{"formula": "Zn7Nb", "sg": "Fm-3m", "xc": "r2SCAN", "absorption of a small sphere in water (400 to 700 nm) [μm²/μm³]": 9.7, "absorption of a small sphere in water (700 to 1350 nm) [μm²/μm³]": 6.6}
{"formula": "Sn4PtIrCa2", "sg": "Amm2", "xc": "r2SCAN", "absorption of a small sphere in water (400 to 700 nm) [μm²/μm³]": 15, "absorption of a small sphere in water (700 to 1350 nm) [μm²/μm³]": 6.9}
{"formula": "YHfRh", "sg": "Imma", "xc": "r2SCAN", "absorption of a small sphere in water (400 to 700 nm) [μm²/μm³]": 15, "absorption of a small sphere in water (700 to 1350 nm) [μm²/μm³]": 5.6}
{"formula": "In12MgLa3", "sg": "P4/mmm", "xc": "r2SCAN", "absorption of a small sphere in water (400 to 700 nm) [μm²/μm³]": 12, "absorption of a small sphere in water (700 to 1350 nm) [μm²/μm³]": 2.5}
{"formula": "Ru2CaGeN", "sg": "Cmcm", "xc": "r2SCAN", "absorption of a small sphere in water (400 to 700 nm) [μm²/μm³]": 14, "absorption of a small sphere in water (700 to 1350 nm) [μm²/μm³]": 5.8}
{"formula": "Ir3YSi2", "sg": "Imma", "xc": "r2SCAN", "absorption of a small sphere in water (400 to 700 nm) [μm²/μm³]": 13, "absorption of a small sphere in water (700 to 1350 nm) [μm²/μm³]": 5.5}
{"formula": "Li4Sm3Ge4", "sg": "Immm", "xc": "r2SCAN", "absorption of a small sphere in water (400 to 700 nm) [μm²/μm³]": 14, "absorption of a small sphere in water (700 to 1350 nm) [μm²/μm³]": 6.1}
{"formula": "RhTa2Hf2", "sg": "I4/mmm", "xc": "r2SCAN", "absorption of a small sphere in water (400 to 700 nm) [μm²/μm³]": 14, "absorption of a small sphere in water (700 to 1350 nm) [μm²/μm³]": 4.8}
{"formula": "PdCo2Te4", "sg": "Fd-3m", "xc": "r2SCAN", "absorption of a small sphere in water (400 to 700 nm) [μm²/μm³]": 15, "absorption of a small sphere in water (700 to 1350 nm) [μm²/μm³]": 6.9}
{"formula": "Hf6InN", "sg": "R-3", "xc": "r2SCAN", "absorption of a small sphere in water (400 to 700 nm) [μm²/μm³]": 15, "absorption of a small sphere in water (700 to 1350 nm) [μm²/μm³]": 5.0}
{"formula": "PtRhBa2Ge", "sg": "P4/nmm", "xc": "r2SCAN", "absorption of a small sphere in water (400 to 700 nm) [μm²/μm³]": 15, "absorption of a small sphere in water (700 to 1350 nm) [μm²/μm³]": 8.7}
{"formula": "Mn2TaTi", "sg": "P4/mmm", "xc": "r2SCAN", "absorption of a small sphere in water (400 to 700 nm) [μm²/μm³]": 7.2, "absorption of a small sphere in water (700 to 1350 nm) [μm²/μm³]": 5.6}
{"formula": "RhTi", "sg": "P4/mmm", "xc": "r2SCAN", "absorption of a small sphere in water (400 to 700 nm) [μm²/μm³]": 11, "absorption of a small sphere in water (700 to 1350 nm) [μm²/μm³]": 5.1}
{"formula": "LaYS2", "sg": "R3m", "xc": "r2SCAN", "absorption of a small sphere in water (400 to 700 nm) [μm²/μm³]": 37, "absorption of a small sphere in water (700 to 1350 nm) [μm²/μm³]": 6.4}
{"formula": "HfAsS", "sg": "Immm", "xc": "r2SCAN", "absorption of a small sphere in water (400 to 700 nm) [μm²/μm³]": 8.7, "absorption of a small sphere in water (700 to 1350 nm) [μm²/μm³]": 5.8}
{"formula": "Pt4Ac2LiSi3", "sg": "P-4m2", "xc": "r2SCAN", "absorption of a small sphere in water (400 to 700 nm) [μm²/μm³]": 23, "absorption of a small sphere in water (700 to 1350 nm) [μm²/μm³]": 7.5}